CaIrGaSn (Cmc21), 2 GPa; DFT-HSE06; DOS within ~0.2 eV of E_F: 0.366 states/eV per atom
Ca2Pd4As3Sb (P-4m2), lattice parameters set to Ba2Pd4As3Sb values; DFT-r2SCAN; DOS within ~0.2 eV of E_F: 0.489 states/eV per atom
PtAu4 (Immm); DFT-HSE06; DOS within ~0.2 eV of E_F: 0.282 states/eV per atom
In2AlAs2Sb (P-3m1), lattice parameters set to In2AlP2Sb values; DFT-PBEsol; DOS within ~0.2 eV of E_F: 0.423 states/eV per atom
Ba3GeAlSn2 (Imm2); DFT-r2SCAN; DOS within ~0.2 eV of E_F: 0.465 states/eV per atom; isotropic shear modulus μ (Hill approximation): 21.77 GPa; VRH-averaged elastic modulus E: 53.78 GPa; Poisson's ratio ν_H in the Hill approximation: 0.235; speed of sound (longitudinal, polycrystalline): 3.523 km/s; transverse sound velocity v_t of the polycrystalline aggregate: 2.073 km/s
LaRhPdSbAs (P4/nmm), -3% (001) biaxial strain; DFT-PBEsol (remark: doubtful); DOS within ~0.2 eV of E_F: 0.432 states/eV per atom
A15 triniobium germanide (Pm-3n); optB88-vdW (remark: doubtful: the average over energy may be far from the value at the Fermi level itself, and can even change the other way); DOS within ~0.2 eV of E_F: 1.464 states/eV per atom
In4NAs3 (P3m1), lattice parameters set to In4NP3 values; DFT-HSE06; DOS within ~0.2 eV of E_F: 0.043 states/eV per atom